First-principles data

crystal & space group & case & method & remark & result \\
\hline
reaction TiH$_2$Cl(g) + e⁻ → TiH$_2$⁺(g, rearranged) + Cl⁻(g) + e⁻ & - & - & ωB97M-V//ωB97X-D3(BJ) & not checked against measurements; unsure, as CCSD(T) disagrees & thermochemical threshold at 0 K 7.97 eV \\
HfZrO4 & P-1 & In on Zr's site, an ordered alloy & DD-RSH-CAM & - & distance between In and its nearest neighbor O in the -1 charge state 2.10 angstrom; indium displacement from the lattice site in the -1 charge state 0.04 angstrom \\
LaTe3 & Cmcm & r2SCAN structure, axes a < c < b & r2SCAN with spin–orbit coupling + Boltzmann transport with a constant mean free path & the same calculation in r2SCAN missed its lab check; without dispersion, so weakly bound layers or chains may lie too far apart; may not be converged; so anisotropic that a polycrystal's value can lie far from the mean; numerically unsure, as it hardly conducts in one direction & single-band carrier concentration at 295 K from the absolute value of the mean R$_H$ 0.836 ×10²² cm⁻³ \\
Co adatom on single-layer 1T-HfS$_2$ & - & - & rev-vdW-DF2 & the same calculation in r2SCAN+rVV10 missed its lab check on metal adatoms & adatom binding energy relative to the free atom (negative = bound) -3.987 eV \\
fluorinated m-HfO$_2$($\bar{1}$11) (18.3 F/nm²) with adsorbed CF & - & 0.76 intact molecules per nm² & r2SCAN+rVV10 & the surface is metastable, as it has a lower form; at best metastable, as a reacted form is lower in r2SCAN+rVV10; a bond of the surface opens & deformation energy of the substrate 2.73 eV; E(adsorbate in adsorbed geometry) − E(relaxed free adsorbate) 0.01 eV; interaction energy of the strained adsorbate and surface in the distortion/interaction analysis -3.98 eV; non-local van der Waals contribution to the adsorption energy -0.18 eV; zero-point energy change upon adsorption (ΔZPE) 0.12 eV; highest adsorbate harmonic frequency 1346 cm^-1 \\
Si(110), with one H on each top Si atom & - & etch step I(g) → I (on its neighbour Si), with the surface's Si-Si parted (the first reaction of I• near the Si-Si chain bond of (*Si)(*SiH)2SiI), 1.25 nm² cell & HSE06-D3(BJ)//r2SCAN+rVV10 with a CCSD(T) cluster correction & not checked against measurements; without the halogen atom's spin-orbit coupling & initial-state adsorption energy E$_{ads}$ (negative values indicate binding) -0.29 eV; reaction energy relative to the separated reactants -0.26 eV \\
gas-phase reaction MgCp2(NHMe2) → MgCp2 + HNMe2 & - & - & a collision-limit estimate on ωB97M-V//PBE0-D3(BJ) & not checked against measurements & log₁₀ of the upper-bound high-pressure-limit rate coefficient in s⁻¹ at 200 °C 12.3 \\
Rh adatom on Ta(100) & - & - & transition-state theory on r2SCAN+rVV10 & this method missed its lab check on barriers; the prefactor is assumed, and may be tenfold off & Γ$_{ex}$ per path for adatom exchange with a surface atom at 25 °C 1.2e-25 s⁻¹; Γ$_{ex}$ per path for adatom exchange with a surface atom at 100 °C 3.9e-18 s⁻¹; Γ$_{ex}$ per path for adatom exchange with a surface atom at 250 °C 1.4e-09 s⁻¹; Γ$_{ex}$ per path for adatom exchange with a surface atom at 400 °C 7.8e-05 s⁻¹ \\
beta-Si$_3$N$_4$ & P6$_3$/m, #176 & potassium incorporated on the silicon sublattice (KSi) & HSE06 & this charge state isn't settled & distance between K and its nearest neighbor N in the -2 charge state 2.43 angstrom; potassium displacement from the lattice site in the -2 charge state 2.31 angstrom; distance between K and its nearest neighbor N in the -3 charge state 2.40 angstrom; potassium displacement from the lattice site in the -3 charge state 2.32 angstrom \\
Au & Fm-3m & Ag migration by the vacancy mechanism, path: the lowest for long-range travel, on Au's site, paired with a vacancy of Au & r2SCAN & a rival form or path lies close; the same calculation in PBEsol missed its lab check & volume of migration, defined as +∂E$_m$/∂p 2.9 Å³; biaxial strain sensitivity of the activation energy for migration, (111) plane, tension positive, signed minimum over orientations -27 meV/%; highest slope of migration energy vs. tensile biaxial strain in the (111) plane among hop orientations -4 meV/%; minimum strain derivative of the migration barrier over orientations, uniaxial stress along [100] (tensile strain positive) -47 meV/%; largest (most positive) strain coefficient of the migration energy among orientations, under uniaxial tension along [100] 21 meV/% \\
HF attack on a Ga(OH)$_2$(H$_2$O)-PH$_2$ cluster representing GaP with Ga–P bond rupture in aqueous medium & - & no further explicit waters, etchant at 1 mol/L, a path on which the metal first binds the new group & DLPNO-CCSD(T)/CBS//B3LYP-D4 plus ωB97M-V/SMD solvation & this method missed its lab check; includes the metal's uptake of water; the metal may hold too few waters & Gibbs energy change ΔG for forming the prereaction complex from the separated reactants at 25 °C -1.8 kJ/mol; first transition-state free energy with respect to infinitely separated reactants (gallium–fluorine bond formation and hydrogen transfer, 25 °C) 31.4 kJ/mol; ΔG(INT1) at 25 °C relative to separated reactants (scissile bond intact, incoming non-water ligand coordinated to the metal) -31.8 kJ/mol; free energy at 25 °C of the second activated complex (2 hydrogen transfers) relative to the sum of the individual reactant free energies 50.9 kJ/mol; ΔG(IM2) relative to isolated reactants (bond unbroken, new metal-bound group other than H₂O, T = 25 °C) -18.6 kJ/mol; G(TS3, Ga-P breaking) − ΣG(isolated reactants) at 25 °C 14.9 kJ/mol \\
trigonal SiO$_2$ & P3$_1$21, #152 & low-quartz structure, shear plane (11$\bar{2}$0), shear direction [0001], all other stresses zero & r2SCAN & the indices depend on the axes' setting, which may be turned 180° about c from the usual one & E$_{strain}$ at shear strain γ = 1.4% 0.4 meV per atom; E$_{strain}$ at shear strain γ = 3.5% 2.5 meV per atom; E$_{strain}$ at shear strain γ = 7% 9.6 meV per atom; E$_{strain}$ at shear strain γ = 8.8% 14.8 meV per atom; E$_{strain}$ at shear strain γ = 9.6% 17.7 meV per atom; E$_{strain}$ at shear strain γ = 10.1% 19.1 meV per atom \\
Ga dangling bond (backed by three N) with added H near the interface of SiO2 on the polar faces of Al0.25Ga0.75N & - & cation-polar (0001) Al$_{0.25}$Ga$_{0.75}$N/SiO$_2$ interface #1, site 0.5 Å into Al$_{0.25}$Ga$_{0.75}$N & r2SCAN & one site in one model; a metastable level in HSE06; a lower structure may be missing; the passivant doesn't stay bonded at the defect; the defect moves or rebonds away from this site; a nearby site is lower; a lower state of another sort isn't counted; the same calculation in HSE06 missed its lab check & (+2/+1) charge transition level above the VBM of Al$_{0.25}$Ga$_{0.75}$N 2.42 eV \\
polar orthorhombic (Pca21) Hf0.5Zr0.5O2 with Y on 12.5% of the cation sites and compensating vacancies on 3.12% of the O sites & - & stress-free, one quasi-random Hf14Zr14Y4O62 cell & r2SCAN & not checked against measurements & Hill average of the bulk modulus, K$_H$ 202 GPa; polycrystalline shear modulus in the Hill approximation 89 GPa \\
the gas-phase dissociative ionization e⁻ + tBuNH2 → (CH3)2CNH2⁺ + CH3 + 2 e⁻ & - & parent molecule: tert-butylamine & PBE0-D3(BJ)//ωB97X-D3(BJ) & - & thermochemical threshold at 0 K 8.57 eV \\
single-layer MoSe$_2$ stacked on polar single-layer Ga$_2$Se$_3$ with the α-In$_2$Se$_3$ structure & - & 2×2 top layer, 30° interlayer rotation, √3×√3 polar bottom layer strained to fit, its intrinsic dipole pointing away from MoSe$_2$ above its sixfold side & r2SCAN+rVV10 & not checked against measurements & calculated E$_{gap}$ 0.6 eV \\
GaCl$_3$ adsorbed on the amorphous InGaZnO$_4$ surface carrying 6.9 OH per square nanometre & - & 0.86 intact molecules per nm² & HSE06-D3//r2SCAN+rVV10 & not checked against measurements; one small patch, and a learned potential made the glass; counts from the monomer, though the vapour can be largely dimers; the surface is metastable, as it has a lower form; at best metastable, as a reacted form is lower in r2SCAN+rVV10 & ΔE$_{ads}$ (negative means binding) -2.27 eV \\
gaseous SiH(SiH3)2 & - & name: hydridobis(silyl)silicon & ωB97M-V without VV10//ωB97X-D3(BJ) & - & magnitude of the dipole moment 0.08 D \\
4H-SiC & - & potassium incorporated on the silicon sublattice (KSi), lattice site of multiplicity 2 and Wyckoff letter a, bonded to 4 C, bond lengths averaging 1.88 Å & r2SCAN & this charge state isn't settled & distance between K and its nearest neighbor C in the +1 charge state 2.34 angstrom; potassium displacement from the lattice site in the +1 charge state 0.02 angstrom \\
amorphous In-Ga-Zn oxide (In:Ga:Zn = 1:1:2) & - & In atom (with a share of the trapped electrons; neighbours O at 2.13, 2.17 and 2.24 Å; nearest metal Zn at 2.61 Å; 1.51 Å from the defect) at an O vacancy (charge 0; the missing O was bonded to 1 In, 1 Ga and 2 Zn; nearest metals In at 1.5 Å, Zn at 2.2 Å, Zn at 2.3 Å, Ga at 2.7 Å and Zn at 3.5 Å) & HSE06 ΔSCF on r2SCAN geometries & not checked against measurements; a learned potential made the glass & In 3d core-level binding energy shift relative to the In average in the defect-free film -0.16 eV \\
a-Al$_2$O$_3$ (7.2 OH/nm²) & - & diethyl disulfide adsorbed, 10 Pa gas pressure, 1.11 nm² cell & transition-state theory on HSE06-D3(BJ)//r2SCAN+rVV10 & not checked against measurements; one patch of a glass that a learned potential made; the slab has a lower form & common logarithm of the fraction of sites occupied by the intact molecule at equilibrium at 250 °C, disregarding reactions -2.3 \\
C at the coincidence interface of Cu(111) with N-terminated TiN(111) & - & one solute atom per 0.66 nm², matched at 4:3 surface cells, rotated by 30°, TiN strained by -2.4% and -2.4% & PBEsol & the same calculation in r2SCAN missed its lab check; an idealized interface, with no sites tried inside the TiN & Rice-Wang change in work of separation per solute atom, solute on the Cu fracture surface (negative if embrittling) -0.12 eV \\
indium gallium oxide (amorphous, 3 In per 1 Ga) & - & O atom (bonded to 1 In and 2 Ga; 3.54 Å from the defect) at interstitial H (charge +1; as a hydroxyl; nearest metals In at 2.4 Å, Ga at 2.7 Å, In at 2.7 Å, In at 2.8 Å and In at 2.9 Å) & HSE06 on r2SCAN geometries & such values missed their lab check; a learned potential made the glass & ¹⁷O quadrupolar coupling constant C_Q 6.29 MHz \\
tetragonal (P42/nmc) HfO2 with Ca on 3.12% of the cation sites and compensating vacancies on 1.56% of the O sites & - & stress-free, one quasi-random Hf31CaO63 cell & LDA & the same calculation in r2SCAN+rVV10 missed its lab check; linear only in small fields; functionals disagree widely & average low-frequency dielectric constant at constant strain 58.1; lowest principal low-frequency permittivity at constant strain, electronic plus ionic 20.0; intermediate principal value of the clamped static dielectric tensor 66.6; maximum principal static dielectric constant, strain-clamped 87.9 \\